r2SCAN run on La2AlCr2N5 [Cmcm] finished: V/N = 13.0 Å³ per atom
r2SCAN+U run on Cu3Fe3Sc5CrO15 [No. 157] finished: E(trial's own order) − E(lowest order found, collinear or not) = 12.0 meV per magnetic atom, energy gain of noncollinear order at fixed geometry = 13.9 meV per magnetic atom, stabilisation energy of non-collinear magnetic order with respect to the lowest-energy collinear order = 12.0 meV per magnetic atom, energy lowering from the most stable planar or collinear to a non-coplanar spin structure = 0.0 meV per magnetic atom, energy of the FM state above the lowest magnetic order (collinear or noncollinear) = 198 meV per magnetic atom
PBEsol+U+V run on calcite-type FeBO3, element: Fe finished: average Hubbard interaction ⟨U⟩ by the linear-response (LR) method = 6.19 eV, average metal–ligand intersite Hubbard V from linear response = 0.97 eV, d character of the VBM (PBEsol+U+V) = 8 %
r2SCAN+U run on Mg2HgNi3O6 [No. 166] finished: calculated energy gap = 1.10 eV
r2SCAN run on orthorhombic ZnSiN2 [Pna21], (320) surface (remark: may be polar) finished: surface energy per unit area = 2.36 J/m2
r2SCANh run on Fe2VO5 [No. 15] finished: calculated direct band gap = 0.56 eV, ρ = 4.16 g/cc, formation energy ΔE_cp relative to the most competing phases = 76 meV/atom
r2SCAN run on Na3Mn2P3 [No. 63] finished: ρ = 3.08 g/cc, formation energy ΔE_cp relative to the most competing phases = 114 meV/atom, cohesive energy (E_coh) = 3.03 eV atom⁻¹
r2SCAN run on LiBa3RuNb4O15 [No. 26] (remark: the magnetic order is undecided) finished: maximum local moment m_max = 0.62 Bohr magnetons, magnitude of the spin polarisation P at the Fermi energy = 66 %
r2SCAN run on HoRuB2 [No. 62] finished: bulk modulus B = 198 GPa
r2SCAN run on AlHf3N5 [No. 12] finished: ρ = 9.40 g/cc, formation energy ΔE_cp relative to the most competing phases = 19 meV/atom, cohesive energy (E_coh) = 6.98 eV atom⁻¹
r2SCAN+rVV10 run on SnSiO4 [No. 113] finished: net magnetic moment μ = 0.00 μB/atom
r2SCAN run on Co6RhPt(10-10) [No. 187] finished: surface energy per unit area = 2.11 J/m2